DFT results

* SrY2F8 [C2/m], electrons: HSE06 + SOC highest power factor over relaxation time (300 K) 3.6 ×10¹⁰ W/(m K² s), highest power factor over relaxation time (600 K) 9.2 ×10¹⁰ W/(m K² s), highest power factor over relaxation time (900 K) 15 ×10¹⁰ W/(m K² s)
* BiSbS3 [Pnma, #62], electron carriers: HSE06 + SOC highest power factor over relaxation time (300 K) 6.3 ×10¹⁰ W/(m K² s), highest power factor over relaxation time (600 K) 13 ×10¹⁰ W/(m K² s), highest power factor over relaxation time (900 K) 17 ×10¹⁰ W/(m K² s)